| Formula | Space group | System | Theory | Remark | Result |
|---|---|---|---|---|---|
| MoSeTe | - | sheet | r²SCAN+SOC | doubtful | valence band maximum below the vacuum level 5.10 eV |
| NbMo | P2/m | (100) surface, 3.7 Å film | PBEsol | - | average nearest-neighbour interatomic distance 2.442 Å; film thickness (nucleus to nucleus) 2.334 Å; minimum distance between any two atoms 2.291 Å |